r²SCAN run on amorphous silicon barium aluminum oxide (Si₀.₆₉Ba₀.₂₅Al₀.₀₆O₁.₇₂) (remark: a learned potential made the glass) finished: ε_s = 7.159
r²SCAN run on amorphous silicon calcium phosphorus titanium oxide (Si₀.₇₂Ca₀.₁₆P₀.₀₆Ti₀.₀₆O₁.₈₇) (remark: a learned potential made the glass) finished: ε_s = 5.648
r²SCAN run on amorphous La90Ba5Hf5 oxide (remark: a learned potential made the glass) finished: ε_s = 22.914
r²SCAN run on amorphous hafnium yttrium zirconium oxide (Hf₀.₆₂Y₀.₂₃Zr₀.₁₅O₁.₈₈₅) (remark: a learned potential made the glass) finished: ε_s = 19.499